First-principles data

| compound | symmetry | system | method | result |
|---|---|---|---|---|
| TiCu2Al | Fm-3m | -1.5% uniaxial strain along [110] | HISS | min. optical phonon freq. at Γ (imag. as negative) 149.0 cm-1 |
| SrCa2Se3 | P-3m1 | - | DFT-HSE06 | calculated smallest direct gap 3.915 eV |